crystal; symmetry; lab value; functional; formation energy [eV per atom]
CeNiGe; P6_3/mmc; -; r²SCAN; -0.75
trimagnesium dibismuthide (Mg3Bi2); R-3c; Mg3Bi2 (P-3m1): formation enthalpy = -36.5 kcal/mol; r2SCAN+rVV10; -0.27
GeSi2Se6; C2/c; -; r2SCAN+rVV10; -0.38
TbNi4P2; P4_2/mnm; -; r²SCAN; -0.87
Ca4PdAu; P4/mmm; -; r²SCAN; -0.54
Mn3Ga4; C2/m; -; r²SCAN; -0.15
Sr(OH)Cl·2H2O; P4/nmm; -; r2SCAN+rVV10; -1.61
K2SiCl6; Fm-3m; -; r2SCAN+rVV10; -1.83
UNpNiOs; F-43m; -; r²SCAN; -0.28
SrAu8Zn4; I4/mmm; -; r²SCAN; -0.36
Zn2(O2)F4; Cm; -; r2SCAN+rVV10; -1.91
Fe6GeSi; P4/mmm; -; r²SCAN; -0.11
BaLaPd2Sb2; P-3m1; -; r2SCAN+rVV10; -1.16
Ba(H2S)(SH)2; Pmc2_1; -; r2SCAN+rVV10; -0.78
ZrH2Te; R3m; -; r²SCAN; -0.68
MoCr; Imma; -; r²SCAN; 0.16